DFT results

According to vdW-DF3-opt2, the (101) surface of Sc5Zn4Al in P4/mmm (13.0 Å film) (remark: doubtful: it includes the strain energy of another functional's geometry) has a surface formation energy of 1.70 J/m².
According to r2SCAN, neutral In$_{\mathrm{P}}$ in In$_{5}$NP$_{4}$ in I$\bar{4}$ (30-site supercell) has a mean outward relaxation of the nearest neighbours around the defect of 0.170 Å and a displacement d$_{max}$ of the most displaced host atom of 0.275 Å.
According to SCAN+rVV10, the (100) surface of SrTiIr in P4/nmm (6.4 Å film) has a vacuum work function of 3.35 eV.
According to PBEsol+D3(BJ), In$_{2}$Ga$_{5}$P$_{3}$Sb$_{4}$ in R3m (remark: doubtful: it includes the strain energy of another functional's geometry) has a formation enthalpy of -0.09 eV/atom.
According to r2SCAN+rVV10, F$_{\mathrm{N}}$ (site 1 of 3) in Ti$_{4}$CrC$_{2}$N$_{3}$ in R3m (1 out of 12) has a DOS within ~0.4 eV of E$_{F}$ of 0.303 states/eV per atom, a spin polarization near the Fermi level of -11.62 % and a maximum spin magnetic moment on a single atom of 2.433 μB.
According to r2SCAN, Ba$_{3}$Sr$_{3}$Ir$_{3}$AlGa$_{2}$ in Cm has a DOS within ~0.4 eV of E$_{F}$ of 0.778 states/eV per atom, a VRH shear modulus G of 7.70 GPa, a modulus of elasticity (Hill average) of 20.96 GPa, a maximum phonon frequency at Γ (simulation cell) of 316.6 cm^-1, an energy relative to the composition-weighted average of BaSrIrGa and BaSrIrAl in their R3m forms of -2.570 meV per atom and a polycrystalline Poisson's ratio ν (Hill average) of 0.362.
According to PET-MAD-S 1.6 (machine-learned potential), a neutral Zr vacancy (8-fold site) in Zr5Sb3 in P63/mcm (32-atom cell, Zr-rich) has a ΔE$_{f}$ of 1.37 eV.
At the SOGGA level, PdPt$_{3}$Ge$_{2}$ in Pmc2$_{1}$ shows a formation enthalpy of -0.46 eV/atom.